DFT results

PBEsol molecular dynamics predicts that one impact of a neutral 50 eV Ar atom on Si(100)-(2×1), with one Cl on each dimer atom (incident at 55° from the normal, on a line that passes 0.91 Å from Cl 1.9 Å above the top and 1.65 Å from Si 1.2 Å below the top, slab at 0 K) (remark: not checked against measurements; one trajectory, not a mean) has an Ar projectile depth at deepest penetration (from the topmost host atom, positive downward) of 0.66 Å and a highest recoil energy among substrate atoms of 18.04 eV. r²SCAN molecular dynamics predicts that one impact of a neutral 25 eV Ar atom on monoclinic HfO2(-111) hydroxylated with 2.3 nm⁻² terminal OH and 2.3 nm⁻² bridging OH (incident along the normal, aimed at a point 0.1 Å from the highest Hf atom, on a line that passes 1.78 Å from O 0.7 Å below the top and 0.10 Å from Hf 1.7 Å below the top, slab at 0 K) (remark: one trajectory, not a mean) has an Ar projectile depth at deepest penetration (from the topmost host atom, positive downward) of 0.21 Å, a smallest projectile–H internuclear distance during the collision of 2.26 Å, a smallest projectile–Hf internuclear distance during the collision of 1.57 Å and a smallest projectile–O internuclear distance during the collision of 2.08 Å.